First-principles data

| Formula | Symmetry | Case | Theory | Result |
|---|---|---|---|---|
| Ga$_4$PAsSb$_2$ | Cm | +0.8% biaxial strain in the (001) plane | PW91 | strain-induced change in total energy 0.988 meV/atom; average in-plane stress (tensile positive) 0.843 GPa |
| Ba$_2$TiSnO$_6$ | P4/mmm | -1% biaxial strain in the (001) plane | AM05 | calculated VBM–CBM gap 1.88 eV |